| formula | symmetry | system | method | remark | result |
|---|---|---|---|---|---|
| In2ScAlN4 | #8 | +2% strain applied along the [100] axis | WC | - | energy relative to the unstrained cell 2.734 meV/atom; uniaxial stress, positive in tension 3.129 GPa |
| GeSSe | - | atomically thin sheet, under an in-plane biaxial strain of -1.5% | PW91 | doubtful | energy relative to the unstrained cell 5.562 meV/atom |
| CaHfCo5Ni5 | Cmm2 | -3.6% uniaxial strain along [010], other dimensions held | DFT (LDA) | doubtful | energy relative to the unstrained cell 16.71 meV/atom |
| GeSb2S4 | #160 | under biaxial strain of +1.5% in the (0001) plane, other dimensions fixed | DFT (LDA) | - | energy relative to the unstrained cell 4.462 meV/atom; mean in-plane stress, positive in tension 2.098 GPa |
| In3GaSe4 | - | atomically thin sheet, under an in-plane biaxial strain of +4% | DFT-PBEsol | - | energy relative to the unstrained cell 22.23 meV/atom; mean in-plane stress, positive in tension 2.484 N/m |
| Y2Fe5Ni5 | #38 | (001)-plane biaxial strain: +3% | DFT-PBE | doubtful | energy relative to the unstrained cell 16.84 meV/atom |
| Ge3Si | #156 | under +6.75% shear between [0001] and [11-20] | Tersoff (force field) | - | energy relative to the unstrained cell 16.03 meV/atom; shear stress 3.402 GPa |
| SnSi5C6 | Cm | -3.6% biaxial strain in the (001) plane, other dimensions held | MACE-MPA-0 (machine-learned potential) | - | energy relative to the unstrained cell 46.20 meV/atom; mean in-plane stress, positive in tension -19.38 GPa |
| Sr2ScTaO6 | #15 | (001)-plane biaxial strain: +1% | r2SCAN+D3(BJ) | - | energy relative to the unstrained cell 2.370 meV/atom; mean in-plane stress, positive in tension 3.124 GPa |
| SnGeS3Se | #46 | (001)-plane biaxial strain: -1.5% | DFT-PBEsol | - | energy relative to the unstrained cell 3.132 meV/atom; mean in-plane stress, positive in tension -1.495 GPa |
| GaAlSe3 | #12 | under biaxial strain of +2% in the (001) plane, other dimensions fixed | PET-OMat-S (machine-learned potential) | - | energy relative to the unstrained cell 7.872 meV/atom; mean in-plane stress, positive in tension 2.599 GPa |
| Ga5As3Sb2 | #160 | (11-20)-plane biaxial strain: +3.6% | PET-OMat-S (machine-learned potential) | - | energy relative to the unstrained cell 22.80 meV/atom; mean in-plane stress, positive in tension 3.621 GPa |